First-principles data

Ba5Zn3 in P4/mmm, no. 123
functional: r2SCAN+rVV10
electrons per atom (filled shells, Ba 5p): 6.0
band centre from the Fermi level (filled shells, Ba 5p): -14.26 eV
electrons per atom (filled shells, Zn 3d): 10
band centre from the Fermi level (filled shells, Zn 3d): -7.14 eV

C6H4N2O2S3 in P21/c, no. 14
functional: r2SCAN+rVV10
electrons per atom (filled shells, N 2p): 3.5
band centre from the valence band top (filled shells, N 2p): -3.33 eV
electrons per atom (filled shells, S 3p): 3.0
band centre from the valence band top (filled shells, S 3p): -3.95 eV

NbAlB4 in Immm, no. 71
functional: r2SCAN
electrons per atom (filled shells, Nb 4d): 4.2
band centre from the Fermi level (filled shells, Nb 4d): -4.02 eV
electrons per atom (filled shells, Al 3p): 1.4
band centre from the Fermi level (filled shells, Al 3p): -8.10 eV
electrons per atom (filled shells, B 2p): 2.6
band centre from the Fermi level (filled shells, B 2p): -5.78 eV

NpCo2Ge2 in I4/mmm, no. 139
functional: r2SCAN
electrons per atom (filled shells, Np 6d): 2.6
band centre from the Fermi level (filled shells, Np 6d): -3.08 eV
electrons per atom (filled shells, Np 5f): 4.1
band centre from the Fermi level (filled shells, Np 5f): -0.97 eV
electrons per atom (filled shells, Co 3d): 7.9
band centre from the Fermi level (filled shells, Co 3d): -2.04 eV

Sr2InReO6 in P21/c, no. 14
functional: r2SCAN
electrons per atom (filled shells, In 5s): 0.5
band centre from the valence band top (filled shells, In 5s): -7.93 eV
electrons per atom (filled shells, In 5p): 0.7
band centre from the valence band top (filled shells, In 5p): -5.88 eV
electrons per atom (filled shells, Re 5d): 4.3
band centre from the valence band top (filled shells, Re 5d): -4.94 eV

NaAu(IO3)4 in P1, no. 1
functional: r2SCAN
electrons per atom (filled shells, Au 5d): 8.8
band centre from the valence band top (filled shells, Au 5d): -3.40 eV
electrons per atom (filled shells, I 5p): 2.3
band centre from the valence band top (filled shells, I 5p): -4.89 eV
electrons per atom (filled shells, O 2p): 4.9
band centre from the valence band top (filled shells, O 2p): -2.28 eV

ordered FeAs0.5P0.5 in Pmc21, no. 26
functional: r2SCAN
electrons per atom (filled shells, P 3p): 3.6
band centre from the Fermi level (filled shells, P 3p): -4.64 eV

Ti6SnSb in Pm-3
functional: r2SCAN
electrons per atom (filled shells, Ti 3d): 3.0
band centre from the Fermi level (filled shells, Ti 3d): -1.38 eV
electrons per atom (filled shells, Sn 5s): 1.3
band centre from the Fermi level (filled shells, Sn 5s): -8.46 eV
electrons per atom (filled shells, Sn 5p): 3.4
band centre from the Fermi level (filled shells, Sn 5p): -3.11 eV

Hf10Ga3Sb3 in P-62m, no. 189
functional: r2SCAN
electrons per atom (filled shells, Sb 5s): 1.3
band centre from the Fermi level (filled shells, Sb 5s): -10.88 eV
electrons per atom (filled shells, Sb 5p): 3.5
band centre from the Fermi level (filled shells, Sb 5p): -4.24 eV

Sc5HfN5 in C2/m, no. 12
functional: r2SCAN
electrons per atom (filled shells, Sc 3d): 1.6
band centre from the Fermi level (filled shells, Sc 3d): -3.26 eV
electrons per atom (filled shells, Hf 5d): 2.2
band centre from the Fermi level (filled shells, Hf 5d): -4.46 eV
electrons per atom (filled shells, N 2p): 4.2
band centre from the Fermi level (filled shells, N 2p): -4.38 eV

C16H14Cl2N2 in P-1, no. 2
functional: r2SCAN+rVV10
electrons per atom (filled shells, Cl 3p): 5.1
band centre from the valence band top (filled shells, Cl 3p): -3.89 eV

BaSrInSbO6 in F-43m, no. 216
functional: r2SCAN
electrons per atom (filled shells, Ba 5p): 5.9
band centre from the valence band top (filled shells, Ba 5p): -10.23 eV
electrons per atom (filled shells, In 5s): 0.5
band centre from the valence band top (filled shells, In 5s): -5.73 eV
electrons per atom (filled shells, In 5p): 0.8
band centre from the valence band top (filled shells, In 5p): -3.61 eV

Sc5Zr in Amm2, no. 38
functional: r2SCAN
electrons per atom (filled shells, Sc 3d): 1.8
band centre from the Fermi level (filled shells, Sc 3d): -0.92 eV
electrons per atom (filled shells, Zr 4d): 3.3
band centre from the Fermi level (filled shells, Zr 4d): -1.00 eV

CsTl in Fddd, no. 70
functional: r2SCAN
electrons per atom (filled shells, Cs 5p): 5.9
band centre from the valence band top (filled shells, Cs 5p): -10.49 eV
electrons per atom (filled shells, Tl 6s): 1.6
band centre from the valence band top (filled shells, Tl 6s): -5.59 eV
electrons per atom (filled shells, Tl 6p): 2.1
band centre from the valence band top (filled shells, Tl 6p): -1.31 eV

CaAuSi2 in P21/m, no. 11
functional: r2SCAN
electrons per atom (filled shells, Au 5d): 9.6
band centre from the Fermi level (filled shells, Au 5d): -5.79 eV
electrons per atom (filled shells, Si 3p): 3.3
band centre from the Fermi level (filled shells, Si 3p): -3.90 eV

ThPtAl in P-62m
functional: r2SCAN
electrons per atom (filled shells, Al 3p): 2.2
band centre from the Fermi level (filled shells, Al 3p): -2.89 eV

MgAg2In in P4/mmm, no. 123
functional: r2SCAN
electrons per atom (filled shells, Ag 4d): 9.8
band centre from the Fermi level (filled shells, Ag 4d): -5.46 eV
electrons per atom (filled shells, In 5s): 1.4
band centre from the Fermi level (filled shells, In 5s): -5.61 eV
electrons per atom (filled shells, In 5p): 2.6
band centre from the Fermi level (filled shells, In 5p): -3.32 eV

Hf2TiB2 in Immm, no. 71
functional: r2SCAN
electrons per atom (filled shells, Hf 5d): 3.0
band centre from the Fermi level (filled shells, Hf 5d): -2.28 eV
electrons per atom (filled shells, Ti 3d): 2.8
band centre from the Fermi level (filled shells, Ti 3d): -1.81 eV
electrons per atom (filled shells, B 2p): 2.6
band centre from the Fermi level (filled shells, B 2p): -3.01 eV

Cs2Bi2PaTe6 in C2/m, no. 12
functional: r2SCAN+rVV10
electrons per atom (filled shells, Pa 5f): 1.8
band centre from the valence band top (filled shells, Pa 5f): -0.67 eV
electrons per atom (filled shells, Te 5s): 1.8
band centre from the valence band top (filled shells, Te 5s): -10.87 eV
electrons per atom (filled shells, Te 5p): 4.6
band centre from the valence band top (filled shells, Te 5p): -2.36 eV

MnPd14Sb in P4/mmm
functional: r2SCAN
electrons per atom (filled shells, Mn 3d): 5.4
band centre from the Fermi level (filled shells, Mn 3d): -2.99 eV
electrons per atom (filled shells, Pd 4d): 9.3
band centre from the Fermi level (filled shells, Pd 4d): -2.56 eV
electrons per atom (filled shells, Sb 5s): 1.5
band centre from the Fermi level (filled shells, Sb 5s): -10.41 eV

Ca3PdPt in P21/c, no. 14
functional: r2SCAN
electrons per atom (filled shells, Pd 4d): 9.7
band centre from the Fermi level (filled shells, Pd 4d): -2.74 eV
electrons per atom (filled shells, Pt 5d): 9.5
band centre from the Fermi level (filled shells, Pt 5d): -2.93 eV

Ba2MgB2S6 in R-3m, no. 166
functional: r2SCAN
electrons per atom (filled shells, Ba 5p): 6.0
band centre from the valence band top (filled shells, Ba 5p): -12.74 eV
electrons per atom (filled shells, B 2p): 2.3
electrons per atom (filled shells, S 3p): 4.9
band centre from the valence band top (filled shells, S 3p): -2.64 eV

La2AgBi4 in P-4m2, no. 115
functional: r2SCAN+rVV10
electrons per atom (filled shells, La 5d): 2.1
electrons per atom (filled shells, La 4f): 0.2
band centre from the Fermi level (filled shells, La 4f): -1.10 eV
electrons per atom (filled shells, Ag 4d): 9.7
band centre from the Fermi level (filled shells, Ag 4d): -5.08 eV
electrons per atom (filled shells, Bi 6s): 1.7

MgZn2V3O8 in C2/m, no. 12
functional: r2SCAN+U
electrons per atom (filled shells, Zn 3d): 9.9
band centre from the valence band top (filled shells, Zn 3d): -5.92 eV
electrons per atom (filled shells, V 3d): 3.0
band centre from the valence band top (filled shells, V 3d): -2.93 eV
electrons per atom (filled shells, O 2p): 5.2
band centre from the valence band top (filled shells, O 2p): -4.41 eV

Ba4NiTa10O30 in C2
functional: r2SCAN+U
electrons per atom (filled shells, O 2p): 5.0
band centre from the valence band top (filled shells, O 2p): -2.51 eV

C4H7LiO6 in P21/c, no. 14
functional: r2SCAN+rVV10
electrons per atom (filled shells, H 1s): 0.5
band centre from the valence band top (filled shells, H 1s): -5.69 eV
electrons per atom (filled shells, C 2p): 2.4
band centre from the valence band top (filled shells, C 2p): -4.61 eV
electrons per atom (filled shells, O 2p): 4.8
band centre from the valence band top (filled shells, O 2p): -2.76 eV

Ta3Nb4Zn in P4/mmm
functional: r2SCAN
electrons per atom (filled shells, Ta 5d): 4.0
band centre from the Fermi level (filled shells, Ta 5d): -1.67 eV
electrons per atom (filled shells, Nb 4d): 4.4
band centre from the Fermi level (filled shells, Nb 4d): -1.75 eV
electrons per atom (filled shells, Zn 3d): 9.9
band centre from the Fermi level (filled shells, Zn 3d): -7.17 eV

PtAu2Sn2Sb2 in C2/m, no. 12
functional: r2SCAN
electrons per atom (filled shells, Pt 5d): 9.0
band centre from the Fermi level (filled shells, Pt 5d): -3.97 eV
electrons per atom (filled shells, Au 5d): 9.6
band centre from the Fermi level (filled shells, Au 5d): -5.24 eV
electrons per atom (filled shells, Sn 5s): 1.7
band centre from the Fermi level (filled shells, Sn 5s): -7.23 eV

CePdSb in P63/mmc, no. 194
functional: r2SCAN
electrons per atom (filled shells, Sb 5s): 1.5
band centre from the valence band top (filled shells, Sb 5s): -10.03 eV
electrons per atom (filled shells, Sb 5p): 3.7
band centre from the valence band top (filled shells, Sb 5p): -3.09 eV

AgCu2O2(SO4)2 in C2/m, no. 12
functional: r2SCAN
electrons per atom (filled shells, Ag 4d): 9.9
band centre from the Fermi level (filled shells, Ag 4d): -1.03 eV
electrons per atom (filled shells, Cu 3d): 9.0
band centre from the Fermi level (filled shells, Cu 3d): -3.37 eV
electrons per atom (filled shells, S 3p): 1.2
band centre from the Fermi level (filled shells, S 3p): -7.03 eV

Tl2AgAlCl6 in P-3m1, no. 164
functional: r2SCAN+rVV10
electrons per atom (filled shells, Cl 3p): 5.5
band centre from the valence band top (filled shells, Cl 3p): -2.61 eV

La2ZnSn in Fm-3m, no. 225
functional: r2SCAN
electrons per atom (filled shells, La 5d): 2.4
band centre from the Fermi level (filled shells, La 5d): -1.82 eV
electrons per atom (filled shells, La 4f): 0.2
band centre from the Fermi level (filled shells, La 4f): -1.20 eV
electrons per atom (filled shells, Zn 3d): 10
band centre from the Fermi level (filled shells, Zn 3d): -7.34 eV